{"compound": "ZrW3O8", "space_group": "P1, #1", "method": "r2SCAN", "remark": "doubtful: the cell and its end members may not have kept one structure", "energy of mixing from ZrO2 and WO2 in the P21/c structure [meV/atom]": 78.60}